First-principles data

crystal, space group, functional, result
SbSeBr, "Pnma, #62", r2SCAN+rVV10, bulk modulus K 22 GPa
Fe6AlGe, "P4/mmm, #123", DFT (r2SCAN), magnetization μ_0M (r2SCAN) 1.77 T